DFT results

Task: estimate the DFT-PBEsol result for ScCo2Al2 in I4/mmm.
Answer: density of states within about 0.4 eV of the Fermi energy 0.693 states/eV per atom

Task: estimate the DFT-r2SCAN result for NiAs-type IrSn in P63/mmc.
Answer: density of states within about 0.4 eV of the Fermi energy 0.403 states/eV per atom

Q: What does DFT-r2SCAN give for Sc4Ru2LiCu in P4/mmm (1 + 1 superlattice)?
A: The density of states within about 0.4 eV of the Fermi energy is 0.569 states/eV per atom.

Q: What does DFT-HSE06 give for CoPdPt₆Ge₄ in Pm?
A: The density of states within about 0.4 eV of the Fermi energy is 0.216 states/eV per atom.

Task: estimate the HSEsol result for V3Mo3Sn2 in R32 (1 + 1 superlattice).
Answer: density of states within about 0.4 eV of the Fermi energy 0.390 states/eV per atom

Q: What does DFT-HSE06 give for Ru₃Co₂Cu in P3m1?
A: The density of states within about 0.4 eV of the Fermi energy is 0.449 states/eV per atom, the spin polarization near the Fermi level is -2.65 % and the maximum atom-resolved spin moment is 2.198 Bohr magnetons.

Task: estimate the DFT-PBEsol result for Co2AlGaGe2 in Pmc21 (1 + 1 superlattice).
Answer: density of states within about 0.4 eV of the Fermi energy 0.561 states/eV per atom

Q: What does DFT-PBEsol give for Sc₄SbAsS₂ in R3̄m (SL with (m, n) = (1, 1))?
A: The density of states within about 0.4 eV of the Fermi energy is 0.427 states/eV per atom, the arithmetic mean of the Voigt and Reuss shear moduli is 57.03 GPa, the isotropic Young's modulus in the Voigt–Reuss–Hill (VRH) scheme is 142.1 GPa, the elastic stiffness c11 is 159.7 GPa, the elastic stiffness c12 is 45.47 GPa and the elastic stiffness c13 is 69.30 GPa.

Q: What does r²SCAN+D3(BJ) give for HfTiV6 in P4mm (1 + 1 superlattice)?
A: The density of states within about 0.4 eV of the Fermi energy is 1.505 states/eV per atom.

Task: estimate the DFT-r2SCAN result for LaCoGa₂Bi in P4/mmm.
Answer: density of states within about 0.4 eV of the Fermi energy 0.664 states/eV per atom, arithmetic mean of the Voigt and Reuss shear moduli 30.27 GPa, isotropic Young's modulus in the Voigt–Reuss–Hill (VRH) scheme 79.68 GPa, elastic stiffness c11 153.2 GPa, elastic stiffness c12 52.69 GPa and elastic stiffness c13 32.25 GPa

Q: What does DFT-r2SCAN give for LiMgIr4Sn4 in P21/m (2 + 2 superlattice)?
A: The density of states within about 0.4 eV of the Fermi energy is 0.381 states/eV per atom.

Task: estimate the DFT (LDA) result for CaRhSiN in P4/nmm.
Answer: density of states within about 0.4 eV of the Fermi energy 0.181 states/eV per atom

Q: What does DFT-PBEsol give for Fe2Pd4CuAg in P4/mmm (1 + 1 superlattice)?
A: The density of states within about 0.4 eV of the Fermi energy is 0.714 states/eV per atom, the spin polarization near the Fermi level is -48.46 %, the maximum atom-resolved spin moment is 2.963 Bohr magnetons, the magnetocrystalline anisotropy energy (MAE, easy axis positive) is -0.005 meV atom⁻¹, the MAE density (easy axis if positive) is -0.055 MJ/m³ and the orbital moment m_orb of the most strongly magnetic element is 0.067 Bohr magnetons.

Task: estimate the DFT-r2SCAN result for Ta₂WAl in P4/mmm.
Answer: density of states within about 0.4 eV of the Fermi energy 0.521 states/eV per atom

Q: What does MS-B86bl give for Ta₂RhAuCo₂Cd₂ in P4̄m2 (SL with (m, n) = (1, 1)) (remark: doubtful)?
A: The density of states within about 0.4 eV of the Fermi energy is 0.500 states/eV per atom, the spin polarization near the Fermi level is -14.08 % and the maximum atom-resolved spin moment is 1.585 Bohr magnetons.

Q: What does DFT-r2SCAN give for orthorhombic PtSi in Pnma?
A: The density of states within about 0.4 eV of the Fermi energy is 0.228 states/eV per atom.

Task: estimate the DFT-HSE06 result for CuIrAl₁₀ in Pmmm (SL with (m, n) = (1, 1)).
Answer: density of states within about 0.4 eV of the Fermi energy 0.304 states/eV per atom

Task: estimate the DFT-HSE06 result for C15 TiCo₂.
Answer: density of states within about 0.4 eV of the Fermi energy 0.852 states/eV per atom

Q: What does DFT-PBEsol give for Ta₅V₅Ru₂ in Pmma (SL with (m, n) = (2, 2))?
A: The density of states within about 0.4 eV of the Fermi energy is 0.851 states/eV per atom, the arithmetic mean of the Voigt and Reuss shear moduli is 84.78 GPa, the isotropic Young's modulus in the Voigt–Reuss–Hill (VRH) scheme is 226.0 GPa, the Hill-averaged Poisson ratio is 0.333, the longitudinal sound velocity v_l (polycrystalline) is 5.178 km s⁻¹ and the polycrystalline transverse sound velocity is 2.592 km s⁻¹.

Task: estimate the DFT-PBEsol result for Ni₄CuAgPb₂ in Pmm2 (SL with (m, n) = (1, 1)).
Answer: density of states within about 0.4 eV of the Fermi energy 0.630 states/eV per atom

Task: estimate the MS-B86bl result for Ta₆RhSb in Pm3̄ (SL with (m, n) = (1, 1)).
Answer: density of states within about 0.4 eV of the Fermi energy 1.035 states/eV per atom

Task: estimate the DFT-r2SCAN result for MoWPt₄ in Pmmm (SL with (m, n) = (1, 1)).
Answer: density of states within about 0.4 eV of the Fermi energy 0.536 states/eV per atom

Q: What does DFT-r2SCAN give for FeCo₃Ga₂ in Cmmm?
A: The density of states within about 0.4 eV of the Fermi energy is 0.538 states/eV per atom, the spin polarization near the Fermi level is -21.63 % and the maximum atom-resolved spin moment is 2.989 Bohr magnetons.

Task: estimate the DFT-PBEsol result for MnIrPt2 in P4/mmm (remark: not the ground state).
Answer: density of states within about 0.4 eV of the Fermi energy 0.886 states/eV per atom, spin polarization near the Fermi level 45.52 %, maximum atom-resolved spin moment 3.336 Bohr magnetons, magnetocrystalline anisotropy energy (MAE, easy axis positive) 1.125 meV atom⁻¹, MAE density (easy axis if positive) 12.76 MJ/m³ and orbital moment m_orb of the most strongly magnetic element 0.110 Bohr magnetons